DFT results

hydroxylated wurtzite ZnO(0001), with 5.6 bridging OH per nm², C atom (bonded to 2 H, C and Zn, and to Zn of the surface) of intact adsorbed ZnEt2, coverage 0.92 per nm² by r²SCAN ΔSCF on r²SCAN+rVV10 geometries (remark: its lab check passed, but had no case like this; the slab has an unscreened polarization field; the slab's own field lowers the top's lines by roughly 0.2 eV against the substrate's; at best metastable, as a reacted form is lower; a bond of the surface opens) => BE(C 1s) relative to E_vac of the surface prior to adsorption (single-line experimental calibration) 287.66 eV
pristine monoclinic HfO2(001), C atom (bonded to F and 2 C, and to Hf of the surface) of intact adsorbed hexafluorobutadiene, areal coverage of 0.95 per square nanometer by r²SCAN ΔSCF on r²SCAN+rVV10 geometries (remark: its lab check passed, but had no case like this; the surface is metastable, as it has a lower form; at best metastable, as a reacted form is lower; a bond of the surface opens) => BE(C 1s) relative to E_vac of the surface prior to adsorption (single-line experimental calibration) 291.91 eV
(0001) surface of β-Si3N4 with NH2 and NH coverages of 6.0 and 6.0 nm⁻², C atom (in C2H10N3Si; bonded to 3 H and N; one of 2 alike) of the adsorbed product of the step N-SiH(NMe2)2* + N2H4 → N-SiH(NMe2)(NHNH2)* + HNMe2 (earlier: SiH(NMe2)3 binds at N-H and loses NMe2 as HNMe2), areal coverage of 0.67 per square nanometer by r²SCAN ΔSCF on r²SCAN+rVV10 geometries (remark: its lab check passed, but had no case like this; the product may have lower forms) => BE(C 1s) relative to E_vac of the surface prior to adsorption (single-line experimental calibration) 289.95 eV
clean (101)-oriented anatase-type TiO2 surface, C atom (bonded to 3 H and C; one of 3 alike) of intact adsorbed GaEt3, areal coverage of 0.86 per square nanometer by PBEsol ΔSCF on r²SCAN+rVV10 geometries (remark: its lab check passed, but had no case like this) => BE(C 1s) relative to E_vac of the surface prior to adsorption (single-line experimental calibration) 289.49 eV